Simulation summary

Formula  Space group  System  experiment  Functional  Computed band gap [eV]
rock salt zinc oxide  -  (1 1 0) facet, slab thickness = 6.0 Å  bulk ZnO (P63mc): band gap 3.2 eV (300 K)  HSE06  1.55
tetragonal Al5P3Sb2  I-4m2, tetragonal  (1 0 0) facet, slab thickness = 8.1 Å  -  PBE  0.61
SiC  Pm  -  SiC (2H, P63mc): band gap 3.33 eV  GFN1-xTB (tight binding)  0.00
rock salt potassium hydride  -  (1 1 0) facet, slab thickness = 7.9 Å  -  LAK  3.00